Crystal, Space group, Functional, Result
VIBr3, "Pmn21, #31", r²SCAN+U+rVV10, minimum V–Br interatomic distance 2.29 Å; minimum V–I interatomic distance 2.50 Å
Li3Nb2VO6, C2/m, r²SCAN+U, minimum V–O interatomic distance 2.01 Å; minimum Li–O interatomic distance 2.02 Å; minimum Nb–O interatomic distance 2.13 Å